1. LaGeI in #164, sheet, 1 layer thick: LDA (remark: doubtful) DOS within ~0.2 eV of EF 0.298 states/eV per atom
2. Ba2HfS2Se2 in I4/mmm, (100) surface, 7.4 Å film: r²SCAN surface energy σ 0.62 J/m^2